First-principles data

ordered MoS0.5SeTe0.5 (P3m1), P3m1 order with 27% unlike pairs; PBE+D3(BJ); configurational energy relative to the ordered P3m1 structure containing 31% unlike pairs -2.273 meV/atom